Simulation summary

Compound & Space group & Method & net magnetization [μB/atom] \\
\hline
MgCdBr$_4$ & No. 166 & r2SCAN+rVV10 & 0.0 \\
BaScPd$_2$ & No. 59 & r2SCAN+rVV10 & 0.0 \\